First-principles data

Compound; Case; Method; Remark; Result
SiMe3Cl adsorbed on hydroxylated monoclinic ZrO2(-111), with 2.3 terminal OH, 2.3 bridging OH and 2.3 H2O per nm²; coverage 0.75 per nm², intact; rev-vdW-DF2//r²SCAN+rVV10; "not checked against measurements; at best metastable, as a reacted form is lower in r2SCAN+rVV10"; E_ads (negative for stable adsorption) -0.56 eV
RhH(CO)4 adsorbed on Rh(111) with a precoverage of 6.0 CO nm⁻²; lateral cell area: 1.01 nm²; optB88-vdW//rev-vdW-DF2; "the same calculation in rev-vdW-DF2 missed its lab check on clean surfaces; a ligand is bound by another atom than usual; an adsorbed state may be short-lived; it may split as it lands"; adsorption energy (negative values indicate binding) -3.26 eV